At the r2SCAN+rVV10 level, a neutral Sb atom on Si's site in H-covered Si(001)-2×1, strained by +1.5% in its plane (2.44 nm² cell) (remark: a state is metallic, and so sensitive to the k-mesh; its k-points omit Γ, so the gap may be too wide) shows a calculated gap of the thin slab with its surface states (with Sb in the third atomic layer (between the dimer rows)) of 0.04 eV, a calculated gap of the thin slab with its surface states (with Sb in the third atomic layer (under a dimer row)) of 0.05 eV, a calculated gap of the thin slab with its surface states (with Sb in the fourth atomic layer (between the dimer rows)) of 0.04 eV, a calculated gap of the thin slab with its surface states (with Sb in the fourth atomic layer (under a dimer row)) of 0.04 eV, a calculated gap of the thin slab with its surface states (with Sb in the sixth atomic layer) of 0.03 eV and a calculated gap of the thin slab with its surface states (with Sb in the ninth atomic layer) of 0.00 eV. At the HSE06-D3(BJ)//r2SCAN+rVV10 level, the etch step (*N)2(*NH)SiCl + Cl2(g) → (*N)(*NH)SiCl2 + *NCl (Cl2 breaking the Si-N back bond (to *N)) on β-Si3N4(0001) with 6.0 NH2 and 6.0 NH per nm² (1.50 nm² cell) shows a calculated gap of the thin slab with its surface states (before the step) of 4.36 eV, a highest occupied level of the slab (before the step, relative to vacuum) of -5.13 eV, a lowest unoccupied level of the slab (before the step, relative to vacuum) of -0.77 eV and a calculated gap of the thin slab with its surface states (with the products adsorbed) of 4.40 eV. According to HSE06-D3(BJ)//r2SCAN+rVV10, the reaction Ge-O-H* + Sn(NMe2)4 → Ge-O-Sn(NMe2)3* + HNMe2 (next cycle's ligand exchange; following O-H* + GeCl4 → O-GeCl3* + HCl and then O-GeCl3* + H2O → O-GeCl2(OH)* + HCl and then O-GeCl2(OH)* + H2O → O-GeCl(OH)2* + HCl and then O-GeCl(OH)2* + H2O → O-Ge(OH)3* + HCl; the grafted Ge is bonded to one O of the surface) on α-cristobalite SiO₂(101) surface with 4.9 single silanol groups/nm² (1.63 nm² supercell) has a calculated gap of the thin slab with its surface states (before the step) of 7.57 eV, a highest occupied level of the slab (before the step, relative to vacuum) of -9.00 eV, a lowest unoccupied level of the slab (before the step, relative to vacuum) of -1.44 eV, a calculated gap of the thin slab with its surface states (at the transition state) of 4.51 eV, a calculated gap of the thin slab with its surface states (after the step, with any gaseous product gone) of 4.59 eV and a highest occupied level of the slab (after the step, with any gaseous product gone, relative to vacuum) of -6.01 eV. At the HSE06-D3(BJ)//r2SCAN+rVV10 level, the etch step (*Si)(*SiH)SiF2 + F(g) → (*Si)SiF3 + *SiH• (F• breaking the Si-Si chain bond; once the site has reacted with 1 HF) on Si(110) surface with each topmost Si atom bonded to one H atom (1.25 nm² surface cell) (remark: its k-points omit Γ, so the gap may be too wide) shows a calculated gap of the thin slab with its surface states (before the step) of 2.49 eV, a highest occupied level of the slab (before the step, relative to vacuum) of -5.75 eV and a lowest unoccupied level of the slab (before the step, relative to vacuum) of -3.26 eV. According to HSE06-D3(BJ)//r2SCAN+rVV10, the etch step SOCl2(g) → Cl (on 1 Si) + SOCl (on 1 Ge) (SOCl2 breaking its S-Cl bond) on bare p(2×2)-reconstructed Si₀.₅Ge₀.₅(100) with buckled dimers (1.22 nm² surface cell) (remark: its k-points omit Γ, so the gap may be too wide; one random arrangement of the alloy) has a calculated gap of the thin slab with its surface states (before the step) of 0.92 eV, a highest occupied level of the slab (before the step, relative to vacuum) of -5.43 eV, a lowest unoccupied level of the slab (before the step, relative to vacuum) of -4.51 eV and a calculated gap of the thin slab with its surface states (with the products adsorbed) of 0.96 eV. According to r2SCAN+rVV10, the reaction O-H* + GeF4 → O-GeF3* + HF (first ligand exchange) on hydroxylated α-Al₂O₃(0001) surface bearing 15.3 bridging OH per nm² (1.37 nm² supercell) has a calculated gap of the thin slab with its surface states (before the step) of 4.97 eV and a calculated gap of the thin slab with its surface states (after the step, with any gaseous product gone) of 4.50 eV. At the HSE06-D3(BJ)//r2SCAN+rVV10 level, the etch step NF3(g) → F (on 1 Ge) + NF2 (on 1 O) (NF3 breaking its N-F bond) on clean rutile-type GeO₂(110) (1.07 nm² surface cell) (remark: sensitive to the slab's thickness) shows a calculated gap of the thin slab with its surface states (before the step) of 3.49 eV, a highest occupied level of the slab (before the step, relative to vacuum) of -9.17 eV, a lowest unoccupied level of the slab (before the step, relative to vacuum) of -5.68 eV, a calculated gap of the thin slab with its surface states (at the transition state) of 1.59 eV and a calculated gap of the thin slab with its surface states (with the products adsorbed) of 3.54 eV. At the r2SCAN+rVV10 level, the reaction O-H* + MgCp2 → O-Mg(C5H5)* + CpH (first ligand exchange) on hydroxylated monoclinic HfO₂(1̄11), with 2.3 terminal OH and 2.3 bridging OH per nm² (1.31 nm² supercell) shows a calculated gap of the thin slab with its surface states (before the step) of 4.84 eV. At the HSE06-D3(BJ)//r2SCAN+rVV10 level, the etch step *Ga + *NH2 + HF(g) + H2O(g) → *Ga-F + H2O(g) + NH3(g) (HF turning NH2 into NH3, with H2O as the proton's relay) on NH₂- and H-covered (101̄0) face of GaN (one NH₂ on each topmost gallium, one H on each topmost nitrogen) (0.99 nm² surface cell) shows a calculated gap of the thin slab with its surface states (before the step) of 3.57 eV, a highest occupied level of the slab (before the step, relative to vacuum) of -5.74 eV, a lowest unoccupied level of the slab (before the step, relative to vacuum) of -2.17 eV, a calculated gap of the thin slab with its surface states (after the step, with any gaseous product gone) of 3.57 eV, a highest occupied level of the slab (after the step, with any gaseous product gone, relative to vacuum) of -6.01 eV and a lowest unoccupied level of the slab (after the step, with any gaseous product gone, relative to vacuum) of -2.43 eV. According to HSE06-D3(BJ)//r2SCAN+rVV10, the etch step *InCl + HCl(g) → *InCl-Cl + H (on 1 As) (HCl splitting its H-Cl bond; once the site has reacted with 1 HCl) on (110) face of In₀.₅Ga₀.₅As with no preadsorbed species (1.46 nm² surface cell) (remark: its k-points omit Γ, so the gap may be too wide; the alloy is an ordered stand-in; the saddle covers only a later part of the step) has a calculated gap of the thin slab with its surface states (at the transition state) of 2.02 eV. According to HSE06-D3(BJ)//r2SCAN+rVV10, the etch step COF2(g) → COF (on 1 Ge) + F (on 1 Ge) (COF2 breaking its C-F bond) on bare Ge(111), with adatoms and rest atoms (2×2) (1.66 nm² cell) (remark: its k-points omit Γ, so the gap may be too wide) has a calculated gap of the thin slab with its surface states (before the step) of 0.86 eV, a highest occupied level of the slab (before the step, relative to vacuum) of -4.87 eV and a lowest unoccupied level of the slab (before the step, relative to vacuum) of -4.01 eV. At the HSE06-D3(BJ)//r2SCAN+rVV10 level, the reaction SiH3(NiPr2) → SiH3* + NiPr2* (dissociative adsorption) on clean anatase TiO₂ (101) surface (1.16 nm² supercell) shows a calculated gap of the thin slab with its surface states (before the step) of 4.04 eV, a highest occupied level of the slab (before the step, relative to vacuum) of -8.58 eV, a lowest unoccupied level of the slab (before the step, relative to vacuum) of -4.55 eV, a calculated gap of the thin slab with its surface states (at the transition state) of 2.25 eV and a calculated gap of the thin slab with its surface states (with the products adsorbed) of 2.34 eV. At the r2SCAN+rVV10 level, the reaction AsH2C(CH3)3(g) + Cl* → AsHC(CH3)3* + HCl(g) (exchange with a surface group; the molecule's H atom bonds to the surface group's Cl atom, and the rest of the molecule stays on the surface) at a surface In atom on mixed-dimer InP(001)-(2×4) surface, otherwise clean (H on an adjacent P atom, 2.77 nm² surface cell) (remark: its k-points omit Γ, so the gap may be too wide) shows a calculated gap of the thin slab with its surface states (before the step) of 1.33 eV, a calculated gap of the thin slab with its surface states (at the transition state) of 1.01 eV and a calculated gap of the thin slab with its surface states (after the step, with any gaseous product gone) of 0.93 eV. According to HSE06-D3(BJ)//r2SCAN+rVV10, the reaction AsH2* → AsH* + H* (decomposition of an adsorbed fragment; the group's H moves to a surface P atom that is three or more bonds from its site, and its As atom bonds to a surface P atom that is three or more bonds from its site) at two bonded surface atoms (Ga-AsH2 and P-H) on otherwise pristine GaP(110) surface (1.25 nm² supercell) (remark: its electronic state is in doubt; its k-points omit Γ, so the gap may be too wide; the saddle may be that of another motion) has a calculated gap of the thin slab with its surface states (at the transition state) of 0.49 eV. According to r2SCAN+rVV10, the etch step (*N)(*O)2SiF + HF(g) + NH3(g) → (*N)(*O)SiF2 + *OH + NH3(g) (HF breaking the Si-O back bond, with NH3 as the proton's relay) on amorphous Si2N2O with 1.7 NH2, 3.4 OH and 3.4 NH per nm² (at the Si that starts bonded to F at 1.59, O at 1.62, O at 1.62 and N at 1.70 Å, whose 1.62 Å bond breaks, 1.18 nm² cell) (remark: its edge-sharing tetrahedra may be unusually reactive; one patch of a glass that a learned potential made; one site of one small amorphous model; the surface is metastable, as it has a lower form) has a calculated gap of the thin slab with its surface states (after the step, with any gaseous product gone) of 4.53 eV. According to HSE06-D3(BJ)//r2SCAN+rVV10, the etch step CF3I(g) → CF3 (on 2 Mg and 1 O) + I (on 2 Mg), with the surface's Mg-O parted (CF3I breaking its C-I bond) on (100) face of MgO with no preadsorbed species (1.41 nm² surface cell) has a calculated gap of the thin slab with its surface states (before the step) of 4.87 eV, a highest occupied level of the slab (before the step, relative to vacuum) of -6.11 eV, a lowest unoccupied level of the slab (before the step, relative to vacuum) of -1.24 eV, a calculated gap of the thin slab with its surface states (at the transition state) of 2.07 eV and a calculated gap of the thin slab with its surface states (with the products adsorbed) of 3.25 eV. At the r2SCAN+rVV10 level, the etch step *Al + *NH2 + HBr(g) → *Al-Br + NH3(g) (HBr turning NH2 into NH3; once the site has reacted with 1 HBr) on (101̄0) face of AlN with one F adsorbed on each topmost Al site and one H on each topmost N site (0.93 nm² surface cell) (remark: the reference surface relaxed to a lower form; the saddle covers only a later part of the step) shows a calculated gap of the thin slab with its surface states (at the transition state) of 3.80 eV. At the HSE06-D3(BJ)//r2SCAN+rVV10 level, the etch step (*AsCl)(*Cl)GaCl2 → the surface without it + GaCl3(g) (GaCl3 leaving; once the site has reacted with 3 Cl2) on (110) face of GaAs with no preadsorbed species (1.35 nm² surface cell) (remark: its k-points omit Γ, so the gap may be too wide) shows a calculated gap of the thin slab with its surface states (before the step) of 2.10 eV, a highest occupied level of the slab (before the step, relative to vacuum) of -6.50 eV, a lowest unoccupied level of the slab (before the step, relative to vacuum) of -4.40 eV, a calculated gap of the thin slab with its surface states (after the step, with any gaseous product gone) of 2.10 eV, a highest occupied level of the slab (after the step, with any gaseous product gone, relative to vacuum) of -6.02 eV and a lowest unoccupied level of the slab (after the step, with any gaseous product gone, relative to vacuum) of -3.92 eV. At the HSE06-D3(BJ)//r2SCAN+rVV10 level, the etch step *ZrF3 + HF(g) → *ZrF3-F + H (on 1 F) (HF splitting its H-F bond; once the site has reacted with 3 HF) on clean monoclinic ZrO₂(001) surface (1.07 nm² surface cell) (remark: the surface is metastable, as it has a lower form) shows a calculated gap of the thin slab with its surface states (before the step) of 5.07 eV, a highest occupied level of the slab (before the step, relative to vacuum) of -7.99 eV, a lowest unoccupied level of the slab (before the step, relative to vacuum) of -2.92 eV and a calculated gap of the thin slab with its surface states (at the transition state) of 5.06 eV.